DFT results

At the r2SCAN level, hexagonal FeCoPt(112̄0) (P6̄m2) (8.2 Å thick layer) shows a magnetic moment per atom of 1.8 μB/atom. At the PBEsol level, monoclinic CaCdV₂O₇ (C2) shows a formation enthalpy of -2.4 eV atom⁻¹. At the rMS-RPBEl level, Hg substituting for Ga in B2 CoGa (Pm-3m) (1 in 16) shows a DOS near EF (about ±0.4 eV) of 0.573 states/eV per atom. At the PBEsol level, a (110) surface slab of Hf₃RuPd₂ (thickness ~9 Å, Cu replacing the outermost Pd atoms) shows an E_vac − EF of 4.0 eV. According to HSE06, a (111) surface slab of YbPb₃ (thickness ~8 Å, In replacing the outermost Pb atoms) has a calculated band gap of 0.0 eV. At the HSE06 level, tetragonal Ti₂PdSi₂ (P4/mbm) shows a calculated band gap of 0.0 eV. At the r2SCAN level, tetragonal YHf₄Co₅(110) (P4/mmm) (8.9 Å thick layer) shows a calculated band gap of 0.0 eV. According to r2SCAN, tetragonal LaCuNiGe₂ (I4̄m2) has a DOS near EF (about ±0.2 eV) of 0.431 states/eV per atom. According to HSE06, the (10-10) surface of Y2MnGa3 (P63/mmc) (9.5 Å film) has a calculated band gap of 0.0 eV. According to SevenNet-0 (machine-learned potential), rhombohedral Nb₂V₃Mo₂(0001) (R3̄m) (6.2 Å thick layer) has a surface energy per unit area of 3.1 J/m2. At the HSE06 level, tetragonal Ba₃Ir₄Ge₄ (I4̄2m) shows a DOS near EF (about ±0.4 eV) of 0.446 states/eV per atom. According to r²SCAN+SOC, Cu replacing W in orthorhombic tungsten diphosphide (1-in-12 replacement) (remark: doubtful: it includes the strain energy of another functional's geometry) has a substitution energy E_sub of 2.5 eV. According to HISS, S substituting for Se in a sheet of MgPSe3 (1 in 24) has an IP of 7.0 eV. According to r²SCAN+D3(BJ), trigonal HfTaS₂Se₂ (P3m1) has a DOS near EF (about ±0.4 eV) of 0.336 states/eV per atom. At the r²SCAN+SOC level, a neutral Ti-on-Cu antisite in cubic TiPdCuIn (F4̄3m) (32-atom supercell, referenced to the pure elements) (remark: doubtful: it includes the strain energy of another functional's geometry) shows an energy of formation of 0.2 eV. According to r2SCAN, C replacing N in orthorhombic V₃AsN (Cmcm) (1-in-6 replacement) has an a-axis length of 3.138 Å, a lattice constant b of 10.02 Å, a unit-cell parameter c of 7.547 Å, a ⟨dNN⟩ (dopant site, 6-fold coordination) of 2.002 Å and a ΔV/V (per-atom volumes) of 0.243 %. At the PBEsol level, tetragonal YNpSb₂ (P4/mmm) shows a magnetic moment per atom of 1.0 μB/atom. According to r2SCAN, a neutral Sn-on-Ag antisite in AgSnBi (F-43m) (24-atom cell) has a DOS near EF (about ±0.4 eV) of 0.345 states/eV per atom. At the r2SCAN level, monoclinic InGa₆As₆Sb (Cm) shows an a-axis length of 7.102 Å, a lattice constant b of 4.100 Å and a unit-cell parameter c of 23.61 Å. At the r2SCAN level, orthorhombic Sr₄Ag₂Cu₂Bi₃As (Imm2) shows a cell volume per atom of 28 Å³/atom. According to r2SCAN, CaPdAs (Amm2) has a calculated band gap of 0.0 eV. According to r2SCAN, monoclinic ordered Al₀.₅Ga₁.₅S₂Se (Cm) has a ΘD (elastic) of 285.6 K. According to WC, orthorhombic ordered K₀.₂Na₀.₈I(100) (Immm) (9.2 Å thick layer) (remark: doubtful: it includes the strain energy of another functional's geometry) has a surface energy per unit area of 0.2 J/m2. According to r²SCAN+SOC, rhombohedral Ba₂Pt₂Al(112̄0) (R3̄m) (4.4 Å thick layer) has a calculated band gap of 0.0 eV. According to r2SCAN, tetragonal TiNb₂Cu(110) (P4mm) (9.2 Å thick layer) has a surface energy per unit area of 2.1 J/m2. At the SOGGA level, a (100) surface slab of BaZn₂InSn (thickness ≈ 9 Å, indices referred to the ordered cell) (remark: doubtful) shows a DOS near EF (about ±0.2 eV) of 0.406 states/eV per atom. According to r2SCAN, neutral interstitial Cu in tetragonal Na₂MnSnSe₄ (P4̄) (32 atoms/cell) has a maximum displacement of a host atom from its unrelaxed position of 1.007 Å. At the vdW-DF-cx level, a neutral Nb-on-Ti antisite in tetragonal TiTa₂NbC₄ (P4/mmm) (32-atom supercell, referenced to the pure elements) (remark: doubtful: it includes the strain energy of another functional's geometry) shows an energy of formation of 0.8 eV. According to PBEsol, a neutral Zr-on-Co antisite in Zr3Co2In3 (P31m) (24-atom cell) has a DOS near EF (about ±0.4 eV) of 0.713 states/eV per atom. At the LDA level, a 2D sheet of hexagonal titanium ditelluride (P6₃mc) (1 ML) shows a DOS near EF (about ±0.2 eV) of 0.491 states/eV per atom. According to HSE12s, tetragonal Co₂PtRh₁₂ (I4/m) has a magnetic moment per atom of 1.4 μB/atom. At the mBJ level, S replacing O (site 2 of 4) in monoclinic barium tellurate (P2₁/c) (1-in-32 replacement) shows a calculated largest energy gap near the Fermi level of 4.224 eV and a calculated ε(lowest unoccupied) − ε(highest occupied) of 4.224 eV.